Calculated properties

1. interstitial H in the near-interface region of a pseudomorphic Al0.25Ga0.75As/GaAs(001) heterostructure, 2.8 Å into the Al0.25Ga0.75As from interface 1, bonded to 1 As + 1 Ga at charge +1, bonded to 1 Al at charge -1, Fermi level at the VBM of GaAs, against H2 molecules: hybrid DFT (HSE06) (remark: one site in one model; its depth differs with its charge; not checked against measurements) ΔH_f (q = +1) 0.82 eV